Simulation summary

* Hf3AlN (space group Cmcm), dilute Bi solute: DFT (r2SCAN) (remark: it replaces Al; with a chemical potential of -1.05 eV for the replaced atom) enthalpy of solution from the pure element -0.08 eV